First-principles data

At the DFT-r2SCAN level, the (114) surface of V12Ga3Ge [Pmmm] shows a surface energy per unit area of 2.19 J/m^2.
At the DFT-HSE06 level, monoclinic YAlSe3 (yttrium aluminum selenide) [P21/c, #14] shows a computed direct band gap of 2.75 eV and a computed band-gap energy (incl. SOC) of 2.67 eV.
According to the study of a defect in HSE06 (in r2SCAN's lattice), As on Ti's site in Ti7Sn3O20 [Cmmm] has a donor level below the CBM (HSE06) of 0.55 eV, a HSE06 defect acceptor level above the VBM of 2.77 eV and a min(E_T − E_V, E_C − E_T) for the deepest defect level in HSE06 of 0.55 eV.
According to r2SCAN+U, Ni15CoSi8O32 [C2/m] has a net magnetization of 0.02 μ_B/atom.
According to DFT-r2SCAN, monoclinic Sr5Ga6O14 (strontium gallium oxide) [P21/c, #14] has a bulk elastic modulus of 97 GPa.
According to DFT-r2SCAN, orthorhombic Pb2TiO4 (lead titanium oxide) [Pnma, #62] has an E_f of -2.07 eV/atom.
At the r2SCAN+U level, a (111) slab of Ni-diopside (CaNiSi2O6) shows a surface energy per unit area of 1.20 J/m^2.
At the r2SCAN+rVV10, against HSE06's band edges level, the H interstitial in β-PbF2 shows a depth of the defect's deepest level from the nearer band edge of 2.15 eV, a position of the defect's donor level below E_CBM of 2.15 eV, an acceptor level above the VBM of 3.56 eV and a formation energy of interstitial H⁺ with the Fermi level at the valence band maximum of -1.55 eV.